PET-MAD-S 1.6 (machine-learned potential) gives GaAl4Sb5 in Imm2 a formation energy of -0.26 eV/atom.
DFT-PBE gives La4Hf3ZrO14 in R-3m a formation energy of -3.52 eV/atom.
DFT (r2SCAN) predicts that Nb4TaVC2N4 in Cm has a formation energy of -1.00 eV/atom.
PET-OMAD-S (machine-learned potential) predicts that MgAg in R-3m has a formation energy of -0.11 eV/atom. In experiments on MgAg (B2, Pm-3m), the formation enthalpy is -37.6 kJ/mol, or -0.195 eV/atom.